Task: estimate the HISS result for As on O's site in α-Al2O3 (R-3c) (net spin 1 μB at charge 0 and 0 μB at charge -1) (remark: this method missed its lab check).
Answer: trap level E_t − E_v (0/1-) 5.28 eV and trap depth E_c − E_t (0/1-) 4.16 eV

Task: estimate the HSE06 result for Os on Al's site in wurtzite AlN (P63mc) (net spin 0 μB at charge +1 and 1 μB at charge 0).
Answer: trap level E_t − E_v (1+/0) 3.19 eV and trap depth E_c − E_t (1+/0) 2.40 eV